First-principles data

Fr2RbLuF6 (Fm-3m), (110) surface, 6.8 Å film by DFT (PBEsol) → IP 6.20 eV
Bi2O2BrI (P4mm, No. 99) by r²SCAN+D3(BJ) → electron effective mass m* 0.36 m0
CaMgAuIn (Cmc2_1, No. 36), (0 1 0) surface plane, 15.6 Å film by DFT (PBEsol) → surface energy 0.78 J/m²
Ni3Cu2Al (P-3m1, No. 164) by PET-OMat-S (machine-learned potential) → elastic stiffness constant C44 61.04 GPa, isotropic Poisson ratio (VRH) 0.313, speed of sound (longitudinal, polycrystalline) 5.752 km s⁻¹, transverse elastic wave velocity in the polycrystal 3.003 km s⁻¹, Debye temperature from elastic wave velocities 444.1 K
Ca2MnFe3C4 (C2, No. 5) by DFT (PBEsol) → cell volume per atom 11.0 Å^3/atom
Ti2SnN (R3m), (11-20) surface, 9.2 Å film by DFT (PBEsol) → computed electronic band gap 0.00 eV
CsKSiF6 (F-43m) by DFT-LDA → enthalpy of formation -3.37 eV per atom
Cs2PdS2 (Cmc2_1, No. 36), (1 1 0) surface plane, 10.6 Å film by DFT (PBEsol) → surface energy 0.56 J/m²
Pd3Rh4PtAg4 (Cm, No. 8) by DFT (PBEsol) → B_0 197 GPa
HfZrTiPdNi3As4 (P1, No. 1), neutral interstitial arsenic (As_i), 33-atom cell by HSE06 hybrid DFT → computed HOMO-LUMO gap 0.000 eV
Au4In3Sb3 (P3m1, No. 156), cadmium substituting for gold (Cd_Au) (site 3 of 4), 8.33% Cd by OFR2 (remark: doubtful) → DOS near E_F (about ±0.4 eV) 0.372 states/eV per atom
NiGaO3 (R-3, No. 148), (1 1 0) surface plane, 8.0 Å film by DFT (PBEsol) → electron affinity 6.79 eV